Calculated properties

* Mo3WCr2Pd2N2 in Fmmm: OFR2 (remark: doubtful: it includes the strain energy of another functional's geometry) mixing enthalpy with respect to P4/mmm Mo2CrPdN and P4/mmm W2CrPdN -2.469 meV atom⁻¹